r2SCAN+D4 gives HgZnSe2 in Pna21 an effective mass of electrons of 0.05 m0.
optB88-vdW gives Rb2AuCl in #166 an effective mass of electrons of 0.43 m0.
DFT (PBEsol) predicts that Li4Si2SeS5 in #8 (remark: doubtful) has an effective mass of electrons of 0.58 m0.
r2SCAN meta-GGA predicts that Rb8SeSTe2 in #10 has an effective mass of electrons of 0.33 m0.
HSE06 hybrid DFT gives Os4SiGe3 in #146 an effective mass of electrons of 1.63 m0.
WC predicts that Li2PbGeSe4 in #121 has an effective mass of electrons of 0.34 m0.
DFT-LDA gives Rb2MgFeH6 in P-3m1 an effective mass of electrons of 1.65 m0.
r2SCAN meta-GGA predicts that Ba2SrMgSi2 in #26 has an effective mass of electrons of 0.30 m0.
DFT (PBEsol) gives YTlSeTe in #187 an effective mass of electrons of 0.70 m0.
DFT-LDA predicts that an ultrathin sheet of As2O3 (arsenic trioxide) in #5 (2-layer stack) has an effective mass of electrons of 1.98 m0.
r2SCAN meta-GGA predicts that LaBiO2Te in #11 has an effective mass of electrons of 0.86 m0.
DFT-LDA predicts that HgSbTeI in #8 has an effective mass of electrons of 0.23 m0.